First-principles data

HfO2 (polar orthorhombic, No. 29) doped with Ta on 12.5% of cation sites and N on 6.25% of anion sites, relaxed lattice parameters and positions (zero stress), one Hf28Ta4O60N4 SQS, no configurational averaging by r2SCAN+rVV10 -> mean Born effective charge of Ta 6.06 e, mean Born effective charge of Hf 5.25 e, mean Born effective charge of O -2.64 e, mean Born effective charge of N -3.18 e
tetragonal P42/nmc phase of HfO2 with Ta substituting on 12.5% of the cation sublattice, charge-balanced by vacancies on 3.12% of the cation sites, relaxed lattice parameters and positions (zero stress), one Hf27Ta4O64 SQS, no configurational averaging by r2SCAN+rVV10 (remark: the tetragonal cell is distorted, and is tetragonal only on average) -> mean Born effective charge of Ta 6.29 e, mean Born effective charge of Hf 5.26 e, mean Born effective charge of O -2.61 e
polar orthorhombic (Pca21) Hf0.5Zr0.5O2 with Ta on 6.25% of the cation sites and N on 3.12% of the anion sites, stress-free, one quasi-random Hf15Zr15Ta2O62N2 cell by r2SCAN+rVV10 -> mean Born effective charge of Ta 6.07 e, mean Born effective charge of Hf 5.27 e, mean Born effective charge of Zr 5.34 e, mean Born effective charge of O -2.66 e, mean Born effective charge of N -3.23 e
Ta-substituted orthorhombic Pca2_1 ZrO2 (Ta on 12.5% of cation sites) compensated by vacancies on 3.12% of cation sites, relaxed lattice parameters and positions (zero stress), one Zr27Ta4O64 SQS, no configurational averaging by r2SCAN+rVV10 -> mean Born effective charge of Ta 6.44 e, mean Born effective charge of Zr 5.39 e, mean Born effective charge of O -2.67 e